Calculated properties

## clean Si(001)-2×1, reaction C2H2(g) → C2H2* (addition to dangling bonds; one C atom bonds to each site) at the two atoms of one dimer (bare Si and bare Si), 2.36 nm² cell
transition-state theory on r2SCAN+rVV10 results
remark: this method missed its lab check on barriers; a barrierless path may exist
lg(k/s⁻¹), adsorbed state → TS, at 400 °C: 11.9
lg(k/s⁻¹), adsorbed state → TS, at 600 °C: 12.0
lg(k/s⁻¹), adsorbed state → TS, at 800 °C: 12.0
lg(k/s⁻¹), adsorbed state → TS, at 1000 °C: 12.1

## amorphous SiO₂ with 4.1 × 10¹⁴ OH groups/cm², reaction O-H* + SiH3Me → O-SiH2Me* + H2 (first ligand exchange), 1.45 nm² supercell
transition-state theory on r2SCAN+rVV10 results
remark: this method missed its lab check on barriers; one patch of a glass that a learned potential made
log10(kf/s⁻¹) at 300 °C starting from the adsorbed pre-reaction complex: -0.8
log10(kf/s⁻¹) at 400 °C starting from the adsorbed pre-reaction complex: 0.9